Simulation summary

When RbCrI3 (space group C2/c) is calculated with r2SCAN+U+rVV10, the net spin moment is 0.00 μB/atom.